Compound  Case  Functional  Remark  Result
amorphous InZnO_x (In/Zn = 5/1)  In atom (bonded to 5 O; 2.26 Å from the defect) at an O vacancy holding one H (charge +1; as H on metal; the missing O was bonded to 4 In; nearest metals In at 2.2 Å, In at 2.3 Å, In at 2.5 Å, In at 2.7 Å and Zn at 2.9 Å)  LAK on r2SCAN geometries  such values missed their lab check, which had only other elements; a learned potential made the glass  quadrupole coupling C_Q of ¹¹⁵In -195 MHz
amorphous InGaO_x (In/Ga = 3/1)  In atom (bonded to 6 O; 2.93 Å from the defect) at interstitial H (charge -1; as a hydroxyl; nearest metals In at 2.7 Å, In at 2.7 Å, In at 2.7 Å, In at 2.8 Å and In at 2.9 Å)  DFT-r2SCAN  such values missed their lab check, which had only other elements; a learned potential made the glass; it may ionize in a larger cell; metals trap two of the electrons, and in HSE06 such forms are almost never as stable as charge +1  quadrupole coupling C_Q of ¹¹⁵In -204 MHz; field-gradient asymmetry η 0.76
a-In2O3  In atom (bonded to 6 O at 2.12 to 2.28 Å), melt-quench model no. 4, without defects  HSE06 on r2SCAN geometries  such values missed their lab check, which had only other elements; a learned potential made the glass  quadrupole coupling C_Q of ¹¹⁵In -151 MHz
amorphous 4:2:3 indium-gallium-zinc oxide  In atom (bonded to 5 O; 3.75 Å from the defect) at an O vacancy (charge 0; the missing O was bonded to 2 In and 2 Ga; nearest metals Ga at 1.5 Å, Ga at 1.9 Å, In at 2.4 Å, In at 2.5 Å and Zn at 3.5 Å)  LAK on r2SCAN geometries  such values missed their lab check, which had only other elements; a learned potential made the glass; it may ionize in a larger cell  quadrupole coupling C_Q of ¹¹⁵In -163 MHz
amorphous In-Ga-Zn oxide (In:Ga:Zn = 3:1:1)  In atom (bonded to 5 O; 3.63 Å from the defect) at an O vacancy holding two H (charge +2; as one H on metal and a hydroxyl; the missing O was bonded to 2 In and 2 Zn; nearest metals In at 2.0 Å, Zn at 2.2 Å, In at 2.4 Å, Zn at 2.7 Å and Zn at 3.1 Å)  DFT-r2SCAN  such values missed their lab check, which had only other elements; a learned potential made the glass  quadrupole coupling C_Q of ¹¹⁵In -160 MHz; field-gradient asymmetry η 0.61
amorphous InGaZnO4 of low density (5.24 g/cm³)  In atom (bonded to 5 O; 3.74 Å from the defect) at an O vacancy holding one H (charge -1; as H on metal; the missing O was bonded to 2 In, 1 Ga and 1 Zn; nearest metals Zn at 1.8 Å, Ga at 1.9 Å, In at 2.0 Å, In at 2.6 Å and In at 3.8 Å)  DFT-r2SCAN  such values missed their lab check, which had only other elements; a learned potential made the glass; it may ionize in a larger cell; metals trap two of the electrons, and in HSE06 such forms are almost never as stable as charge +1  quadrupole coupling C_Q of ¹¹⁵In 205 MHz; field-gradient asymmetry η 0.86
amorphous 3:1:2 indium-gallium-zinc oxide  In atom (bonded to 5 O; 3.55 Å from the defect) at interstitial H (charge +1; as a hydroxyl; nearest metals Zn at 2.3 Å, Zn at 2.3 Å, In at 2.6 Å, In at 2.9 Å and In at 3.0 Å)  DFT-r2SCAN  such values missed their lab check, which had only other elements; a learned potential made the glass; the sign means little, as η is near 1  quadrupole coupling C_Q of ¹¹⁵In 277 MHz; field-gradient asymmetry η 0.92
amorphous In-Ga-Zn oxide (In:Ga:Zn = 2:1:1)  In atom (bonded to 5 O at 2.07 to 2.22 Å), defect-free, quenched sample 1  r2SCAN with semicore states  such values missed their lab check, which had only other elements; a learned potential made the glass  quadrupole coupling C_Q of ¹¹⁵In -145 MHz
amorphous In-Ga-Zn oxide (In:Ga:Zn = 10:1:1)  In atom (bonded to 5 O; 2.92 Å from the defect) at an O vacancy (charge +2; the missing O was bonded to 3 In; nearest metals In at 2.1 Å, In at 2.3 Å, In at 2.5 Å, In at 2.9 Å and In at 3.4 Å)  DFT-r2SCAN  such values missed their lab check, which had only other elements; a learned potential made the glass  quadrupole coupling C_Q of ¹¹⁵In 256 MHz; field-gradient asymmetry η 0.36
amorphous InZnO_x (In/Zn = 1/1)  In atom (bonded to 5 O at 2.07 to 2.30 Å), melt-quench model no. 4, without defects  r2SCAN with semicore states  such values missed their lab check, which had only other elements; a learned potential made the glass; the sign means little, as η is near 1  quadrupole coupling C_Q of ¹¹⁵In -220 MHz
amorphous 1:3:2 indium-gallium-zinc oxide  In atom (bonded to 5 O; 3.89 Å from the defect) at an O vacancy holding two H (charge 0; as two H on metals; the missing O was bonded to 2 In, 1 Ga and 1 Zn; nearest metals In at 1.6 Å, Ga at 1.8 Å, Zn at 2.7 Å, In at 3.3 Å and Ga at 3.8 Å)  DFT-r2SCAN  such values missed their lab check, which had only other elements; a learned potential made the glass; the structure isn't a minimum in HSE06; includes a lasting rearrangement of the glass  quadrupole coupling C_Q of ¹¹⁵In 270 MHz; field-gradient asymmetry η 0.61
amorphous 5:1:3 indium-gallium-zinc oxide  In atom (bonded to 5 O; to 6 O without the defect; 2.33 Å from the defect) at an O vacancy (charge 0; the missing O was bonded to 3 In and 1 Ga; nearest metals In at 2.0 Å, In at 2.1 Å, In at 2.3 Å, Ga at 2.6 Å and In at 3.5 Å)  HSE06 on r2SCAN geometries  such values missed their lab check, which had only other elements; a learned potential made the glass; it may ionize in a larger cell  quadrupole coupling C_Q of ¹¹⁵In -181 MHz
amorphous In-Ga-Zn oxide (In:Ga:Zn = 2:2:1)  In atom (bonded to 5 O at 2.04 to 2.28 Å), defect-free, quenched sample 4  r2SCAN with semicore states  such values missed their lab check, which had only other elements; a learned potential made the glass  quadrupole coupling C_Q of ¹¹⁵In -247 MHz
amorphous 1:2:1 indium-gallium-zinc oxide  In atom (with a share of the trapped electrons; neighbours O at 2.11, 2.13, 2.31 and 2.50 Å; nearest metal In at 2.92 Å; 2.64 Å from the defect) at interstitial H (charge -1; as a hydroxyl; nearest metals In at 2.5 Å, In at 2.6 Å, In at 2.6 Å, Ga at 2.9 Å and In at 3.0 Å)  DFT-r2SCAN  such values missed their lab check, which had only other elements; a learned potential made the glass; it may ionize in a larger cell; metals trap two of the electrons, and in HSE06 such forms are almost never as stable as charge +1; includes a lasting rearrangement of the glass  quadrupole coupling C_Q of ¹¹⁵In 205 MHz; field-gradient asymmetry η 0.44
amorphous InGaO_x (In/Ga = 1/1)  In atom (bonded to 6 O; 3.02 Å from the defect) at interstitial H (charge +1; as a hydroxyl; nearest metals Ga at 2.5 Å, Ga at 2.6 Å, In at 2.7 Å, In at 3.0 Å and In at 3.0 Å)  HSE06 on r2SCAN geometries  such values missed their lab check, which had only other elements; a learned potential made the glass  quadrupole coupling C_Q of ¹¹⁵In 351 MHz
amorphous 1:3:6 indium-gallium-zinc oxide  In atom (bonded to 4 O; to 5 O without the defect; 2.69 Å from the defect) at an O vacancy holding two H (charge +2; as one H on metal and a hydroxyl; the missing O was bonded to 1 In, 1 Ga and 1 Zn; nearest metals Ga at 2.1 Å, Zn at 2.5 Å, In at 2.7 Å, Zn at 3.3 Å and Ga at 3.5 Å)  DFT-r2SCAN  such values missed their lab check, which had only other elements; a learned potential made the glass  quadrupole coupling C_Q of ¹¹⁵In 639 MHz; field-gradient asymmetry η 0.42